DFT results

compound; symmetry; case; functional; remark; Voronoi spin population of the atom [electrons]
monoclinic HfO2; P21/c; Al on Hf's site next to Sc on Hf's site, charge -1, spin 1/2, about C1 symmetry, nucleus: Sc with 7 O at 2.04 to 2.76 Å, part of the defect, 2.76 Å from the atom with the most spin; r2SCAN on HSE06 geometries; this charge is never the stable one; 0.006
4H-silicon carbide; -; N in an interstitial position next to substitutional Ti on the Si site, 4H polytype, charge 0, spin 1/2, on the quasi-cubic site of Si, about Cs symmetry, nucleus: Si with 1 N at 1.67 Å and 3 C at 1.85 to 1.86 Å, 1.67 Å from the atom with the most spin; PBEsol on HSE06 geometries; -; 0.007